Computed values

We ran transition-state theory on optB88-vdW//r2SCAN+rVV10 (no better than guessing on published processes) on the initial uptake of MoF6 with no inhibitor on Ge(100)-(2×1), with one H on each dimer atom versus amorphous Si3N4 with 4.3 NH2 and 4.3 NH per nm² (precursor at 10 Pa) (remark: r2SCAN+rVV10 missed its lab check on sticking probabilities; first steps on ideal surfaces, not a film's selectivity; one patch of a glass that a learned potential made; the limits are for a further step that takes 1 s or no time; the slab has a lower form; this approach missed its lab check on selectivity; uptake on H-terminated Ge may be too low) and found that its lower bound on log10 of the ratio of the uptake rate on H-terminated Ge to that on Si$_3$N$_4$ at 250 °C is -11.0, its lower bound on log10 of the ratio of the uptake rate on H-terminated Ge to that on Si$_3$N$_4$ at 400 °C is -7.9, its lower bound on log10 of the ratio of the uptake rate on H-terminated Ge to that on Si$_3$N$_4$ at 550 °C is -7.1, its upper bound on log10 of the ratio of the uptake rate on H-terminated Ge to that on Si$_3$N$_4$ at 250 °C is -6.3, its upper bound on log10 of the ratio of the uptake rate on H-terminated Ge to that on Si$_3$N$_4$ at 400 °C is -4.3 and its upper bound on log10 of the ratio of the uptake rate on H-terminated Ge to that on Si$_3$N$_4$ at 550 °C is -3.1.